Simulation summary

- Ti3TaGa2N2 in P3m1, no. 156, substitutional Sn on the Ti site (SnTi) (site 2 of 3), 1 in every 12 substituted: r2SCAN meta-GGA (remark: doubtful: a label or description may not fit the structure that was computed) average distance from the dopant site to its 3 nearest neighbors 2.625 Å